First-principles data

Within r2SCAN + a Boltzmann size-effect model, Cu$_{2}$Sb (P4/nmm, #129) ((001) top surface, current in that plane and perpendicular to [100], single crystal with fully diffuse surfaces) (remark: not checked against measurements; its bulk resistivity comes from a calculation that missed its lab check) is found to have a ρ$_{film}$ (5 nm, 295 K) of 16.5 μΩ-cm, a ρ$_{film}$ (10 nm, 295 K) of 12.9 μΩ-cm and a ρ$_{film}$ (20 nm, 295 K) of 10.8 μΩ-cm.
Within PBE0-D3(BJ), gaseous SeH(vinyl) is found to have a permanent dipole moment of 0.67 D, an E(HOMO) of -6.40 eV, a calculated ε$_{LUMO}$ − ε$_{HOMO}$ of 6.08 eV, a zero-point vibrational energy of 130.8 kJ/mol, a S⦵(298 K) of 286 J/(mol K) and a harmonic frequency of the strongest IR band of 1667 cm⁻¹.
SiMe3(OMe) adsorbed on amorphous SiO2 with 4.1 Si-CH3 per nm² (coverage 0.69 per nm², intact) was studied in CCSD(T)-corrected RPA+rSE//r2SCAN+rVV10 (remark: not checked against measurements; the cluster correction is less sure than usual; one small patch, and a learned potential made the glass), where its adsorption energy, negative when adsorption is favourable equals -0.51 eV.
Within ωB97X-D3(BJ), gaseous IrFCl⁻ (triplet, anion of: chlorofluoroiridium) is found to have an ω_1 (harmonic, 4 modes in ascending order) of 128 cm⁻¹, an ω_2 (harmonic, 4 modes in ascending order) of 129 cm⁻¹, an ω_3 (harmonic, 4 modes in ascending order) of 344 cm⁻¹ and an ω_4 (harmonic, 4 modes in ascending order) of 529 cm⁻¹.
An O atom (bonded to 3 In and 1 Zn; 2.53 Å from the defect) at interstitial H (charge +1; as a hydroxyl; nearest metals Zn at 2.4 Å, In at 2.5 Å, In at 2.6 Å, In at 2.7 Å and In at 2.7 Å) in a-InGaZnO (In:Ga:Zn = 4:1:1) was studied in DFT (r2SCAN) (remark: such values missed their lab check; a learned potential made the glass), where its ¹⁷O quadrupolar coupling constant C_Q equals 3.94 MHz and its quadrupolar asymmetry parameter η$_{Q}$ equals 0.23.
the reaction CHCC* → CH* + C2* on Mo/Si-terminated tetragonal MoSi2(110) was studied in RPBE//rev-vdW-DF2 (remark: the saddle has no imaginary mode on a rigid slab; a much lower path may exist), where its transition-state energy relative to the adsorbed reactant equals 1.38 eV.
Within ωB97X-D3(BJ), vapor-phase SiH$_{4}$ addition to MoO$_{2}$Cl$_{2}$ producing Mo(SiH$_{3}$O)(OH)Cl$_{2}$ is found to have an entropy of activation at 298 K and 1 bar (singlet pathway, from separated reactants) of -146.2 J/(mol K) and a zero-point vibrational energy contribution to the enthalpy of activation from separated reactants along the singlet path of 0.1 kJ/mol.
Within DFT (r2SCAN), wurtzite Al0.75Sc0.25N with In on 12.5% of the cation sites (stress-free, one quasi-random Al30Sc12In6N48 cell, lowest unconstrained path found for polarization reversal in 48 formula units) (remark: not checked against measurements) is found to have a polarization switching barrier of 77.9 meV per formula unit.
NMe3 adsorbed on fluorinated α-Al2O3(0001), with 15.3 bridging F per nm² (coverage 0.73 per nm², intact) was studied in r2SCAN+rVV10, where its smallest interatomic distance between non-bonded adsorbate N and surface Al atoms equals 3.10 angstrom.
Within TASK, a missing germanium atom near the interface of pseudomorphic Si$_{0.5}$Ge$_{0.5}$ on Si(001) (7.8 Å into the Si0.5Ge0.5 from interface 1, at a site bonded to 2 Ge + 2 Si) (remark: one site in one model; a nearby site is lower; a lower state of another sort isn't counted; the same calculation in HSE06 missed its lab check) is found to have a disproportionation energy U_eff for 2 D^q → D^(q+1) + D^(q−1), q = -1 of 0.07 eV.
cyclo[CH$_{2}$CHCHCHCHCHCHCH]_ad + O_ad → cyclo[CHCHCHCHCHCHCHCH]_ad + OH_ad on the (111) surface of Cu was studied in harmonic transition-state theory on optB88-vdW//rev-vdW-DF2 (remark: the same calculation in rev-vdW-DF2 missed its lab check on barriers), where its log10 of the forward rate coefficient in s⁻¹ per surface site at 200 °C, for unit coverages of the reactants equals 9.2, its log10 of the forward rate coefficient in s⁻¹ per surface site at 300 °C, for unit coverages of the reactants equals 9.9, its log10 of the forward rate coefficient in s⁻¹ per surface site at 400 °C, for unit coverages of the reactants equals 10.4 and its base-10 logarithm of the per-site reverse rate constant in s⁻¹ at 300 °C and unit coverages equals 3.5.
An O atom (bonded to 1 Ga and 2 Zn; 2.81 Å from the defect) at an O vacancy holding two H (charge +2; as one H on metal and a hydroxyl; the missing O was bonded to 3 Ga; nearest metals Ga at 1.6 Å, Ga at 2.1 Å, Ga at 2.7 Å, Ga at 2.9 Å and In at 3.4 Å) in non-crystalline InGaZnO$_{4}$ formed by cooling at 3 kelvin per picosecond was studied in LAK on r2SCAN geometries (remark: such values missed their lab check; a learned potential made the glass; includes a lasting rearrangement of the glass), where its ¹⁷O quadrupolar coupling constant C_Q equals 2.77 MHz.
Within ωB97M-V//ωB97X-D3(BJ), the gas-phase dissociation SnH3Me⁺ → SnH2Me⁺ + H (remark: not checked against measurements) is found to have a fragmentation energy at 0 K of 0.82 eV.
Within B3LYP-D4/C-PCM, the first transition state in the aqueous cleavage of the Si-Si bond of SiH(SiH3)2-SiH3 (a cluster model of silicon) by water (helped by ethylenediamine) (3 further explicit waters, etchant at 1 mol/L, associative path; at this point: Si-O forms) is found to have a Si–Si(leaving group) distance of 2.340 angstrom, an abs(ν$_{imag}$) of 95 cm⁻¹, an internuclear distance of the nascent Si–O bond of 2.186 angstrom and an angle between the forming bond and the leaving-group bond of 84 °.
Interstitial Ti in 4H-SiC (P63mc) (4H polytype, charge 0, spin 1, about Cs symmetry, nucleus: Si with 4 C at 1.80 to 1.98 Å and 1 Ti at 2.20 Å, 2.2 Å from the atom with the most spin) was studied in PBEsol on HSE06 geometries (remark: the ground state is unsure; the isotropic part lacks core polarization), where its isotropic hyperfine constant a(²⁹Si) equals 6.56 MHz and its ²⁹Si anisotropic HFCC A$_{aniso}$ (A∥ = A$_{iso}$ + 2A_aniso) equals -0.70 MHz.
the gas-phase dissociation NtBu → tBu + N (parent molecule: tert-butylnitrene) was studied in PBE0-D3(BJ)//ωB97X-D3(BJ) (remark: not checked against measurements), where its bond dissociation energy at 0 K equals 3.10 eV.